TaBO4 (I41/amd) (partner: Ag(001), face: (1 0 0)) was studied in r²SCAN+rVV10, where its r2SCAN+rVV10 work of adhesion W_ad with Ag(001) equals 0.81 J/m2.
I41md NbAs(101) on P42/nmc ZrO2(101), fit 3 was studied in r²SCAN+rVV10 with HSE06 band edges (remark: this method failed a lab check: a barrier's change between two metals on one substrate), where its n-type Schottky barrier height equals 1.53 eV and its p-type Schottky barrier height equals 4.16 eV.
Within DFT-r2SCAN, AlW on amorphous ZrO2 (remark: a learned potential made the glass; this method failed a lab check: effective work function on HfO₂) is found to have an effective metal work function of 3.63 eV.
Fddd Sc2Te3(001) on Fm-3m Xe(110) was studied in r²SCAN+rVV10, where its work of separation equals 0.242 J/m2, its shortest film–substrate distance equals 3.39 Å and its dipole potential step across the interface equals 0.801 eV.
Within r²SCAN+rVV10, LaTaO4(100) with an Al(110) overlayer is found to have a shortest film–substrate distance of 1.82 Å and a dipole potential step across the interface of 1.78 eV.
Within r²SCAN+rVV10, ScS(100) with an Yb(100) overlayer is found to have a work of separation of 1.55 J/m2, a shortest film–substrate distance of 2.72 Å and a ΔΦ (film relative to the substrate) of -0.0649 eV.
Within r²SCAN with HSE06 band edges, a film of Ta3Co on a-SiO2 (remark: a learned potential made the glass; doubtful) is found to have a p-type Schottky barrier height of 5.33 eV.
a CdI2/WSSe van der Waals heterostructure was studied in r²SCAN+rVV10 with HSE06 band edges (remark: this method failed a lab check: barrier for holes), where its hole barrier from the bottom layer into the top layer equals 1.45 eV.
Within r²SCAN+rVV10 with HSE06 band edges, the monoclinic BiVO4(11-1)/ZnO(10-10) heterointerface is found to have a hole barrier from the film into the substrate of 0.0130 eV and an electron barrier from the substrate into the film of 0.630 eV.
Fm-3m KF(100) on Fd-3m Si(100) was studied in r²SCAN+rVV10, where its shortest film–substrate distance equals 2.11 Å and its dipole potential step across the interface equals -4.28 eV.
the GaP(111)A/BiI3(0001) heterointerface, lattice match 2 was studied in r²SCAN+rVV10 with HSE06 band edges, where its hole barrier from the film into the substrate equals 0.348 eV and its electron barrier from the substrate into the film equals 0.559 eV.
GaAs(110) with a Mg3Sb2(0001) overlayer was studied in r²SCAN+rVV10, where its work of separation equals 0.815 J/m2, its shortest film–substrate distance equals 2.58 Å and its dipole potential step across the interface equals -1.22 eV.